Calculated properties

compound  symmetry  system  theory  remark  result
C2 Mo1 Ta2 V1  No. 156  Zr(V), 1 out of 4  HSE06  doubtful: the average over energy may be far from the value at the Fermi level itself, and can even change the other way  DOS within ~0.4 eV of E_F 0.298 states/eV per atom
Al3 Fe5  No. 229  -  PBEsol+SOC  -  DOS within ~0.4 eV of E_F 1.038 states/eV per atom; max. atomic spin moment m_s 2.124 Bohr magnetons; maximum absolute m_orb over all atomic sites 0.045 Bohr magnetons